Calculated properties

chalcostibite CuSbS2 (Pnma), -2.4% biaxial strain in the (001) plane
functional: DD-r2SCANH
calculated direct gap Eg,dir: 1.730 eV
lab value: unstrained CuSbS2 (Pnma): smallest direct gap 1.6 eV (300 K, optical absorption)

Au3AgZn2 intermetallic (#123)
functional: DFT-LDA
lowest zone-center optical phonon frequency (negative if imaginary): 66.98 cm^-1